Simulation summary

With DFT-PBE, we obtain for FeAl in Pm-3m, cubic a net magnetization of 0.3 Bohr magnetons per atom.